DFT results

r²SCAN+rVV10 with HSE06 band edges gives Al5C3N(0001) covered by PrMg(100) (remark: this method failed a lab check: a barrier's change between two metals on one substrate; 4f levels left out) an electron injection barrier of 0.26 eV and a hole injection barrier of 2.04 eV.
r²SCAN+rVV10 with HSE06 band edges predicts that Ce(111) on top of Ta2O5(100) has an electron injection barrier of 0.24 eV.
r²SCAN+rVV10 with HSE06 band edges gives Au(111)/1L-WSSe (S side down) (remark: this method failed a lab check: a barrier's change between two contacts, against spectra) an electron injection barrier of 0.602 eV and a hole injection barrier of 1.328 eV.
r²SCAN+rVV10 with HSE06 band edges gives In2O3(100) covered by Pd(100) (remark: this method failed a lab check: a barrier's change between two metals on one substrate) an electron injection barrier of 0.12 eV and a hole injection barrier of 2.48 eV.
r²SCAN+rVV10 with HSE06 band edges gives CoAl(110) on top of MgF2(100) an electron injection barrier of 2.94 eV.
r2SCAN gives Y in place of Ni at the interface of NiSi2(110) on Si(110) (1.59×10¹⁴ per cm²) (remark: another sort of site lies lower; a lone dopant may differ; an idealized interface; this method failed its lab check) an electron barrier height of 0.14 eV and a φ_B,p of 0.64 eV.
r²SCAN with HSE06 band edges gives SrVO3 on a Si(111) substrate (remark: this method failed its lab check) an electron injection barrier of 0.59 eV and a hole injection barrier of 0.53 eV.
r²SCAN with HSE06 band edges predicts that K on a 4H-SiC(0001) substrate (remark: this method failed its lab check) has an electron injection barrier of 0.77 eV and a hole injection barrier of 2.37 eV.